At the r²SCAN+rVV10 on rescaled rev-vdW-DF2 geometries level, subsurface fluorine occupying an interstitial position in Ti(0001) (most stable subsurface site at depths of 2.15 to 4.3 Å, 1.9 F per nm²) (remark: the same calculation in rev-vdW-DF2 missed its lab check on pure metals; magnetic, but relaxed without spin) shows an absorption energy (F taken from gaseous HF minus ½ H2, negative if exothermic) of -1.56 eV and an energy relative to F on the surface of 1.73 eV.

According to BEEF-vdW on rescaled rev-vdW-DF2 geometries, subsurface interstitial S under the Mo(111) surface (1.9 S atoms/nm², most stable site 2.15 to 4.3 Å deep) (remark: the same calculation in rev-vdW-DF2 missed its lab check on pure metals; metastable, as a structure with a displaced host atom lies over 1 eV lower) has an absorption energy (S taken from gaseous H2S minus H2, negative if exothermic) of 3.38 eV and an energy relative to S on the surface of 5.96 eV.

At the r²SCAN+rVV10 on rescaled rev-vdW-DF2 geometries level, subsurface interstitial B under the Al-terminated NiAl(100) surface (1.5 B atoms/nm², most stable site 2.15 to 4.3 Å deep) (remark: the same calculation in rev-vdW-DF2 missed its lab check on pure metals; the clean slab may be magnetic; run without spin, though it may be magnetic) shows an absorption energy (B taken from gaseous BH3 minus 3/2 H2, negative if exothermic) of 1.76 eV.

At the r²SCAN+rVV10 on rescaled rev-vdW-DF2 geometries level, subsurface boron occupying an interstitial position in Ru(10$\bar{1}$0) (1.4 B atoms/nm², lowest-energy site within 2.15 Å below the surface) (remark: the same calculation in rev-vdW-DF2 missed its lab check on pure metals; a host atom moved far off its site) shows an absorption energy (B taken from gaseous BH3 minus 3/2 H2, negative if exothermic) of -0.62 eV and an energy relative to B on the surface of 0.79 eV.

At the BEEF-vdW on rescaled rev-vdW-DF2 geometries level, subsurface C interstitial at the Sc-terminated ScSi(010) surface (a, b, c with c < a < b, 1.7 atoms of C per nm², most favourable site in the first 2.15 Å under the surface) (remark: the same calculation in rev-vdW-DF2 missed its lab check on pure metals; a host atom moved far off its site) shows an absorption energy (C taken from gaseous CH4 minus 2 H2, negative if exothermic) of 2.07 eV and an energy relative to C on the surface of -0.55 eV.

At the r²SCAN+rVV10 on rescaled rev-vdW-DF2 geometries level, subsurface boron occupying an interstitial position in Cu(110) (1.8 B atoms/nm², lowest-energy site within 2.15 Å below the surface) (remark: the same calculation in rev-vdW-DF2 missed its lab check on pure metals; a host atom moved far off its site) shows an absorption energy (B taken from gaseous BH3 minus 3/2 H2, negative if exothermic) of 0.12 eV and an energy relative to B on the surface of 0.09 eV.